formula & symmetry & method & result \\
\hline
MgCd3S3Se & Pmmm, #47 & DFT-PBEsol & D(E) averaged from about 0.4 eV below to about 0.4 eV above EF 0.158 states/eV per atom \\
LiScPdGe & P-43m, #215 & PET-OMat-S (machine-learned potential) & bulk elastic modulus 84 GPa \\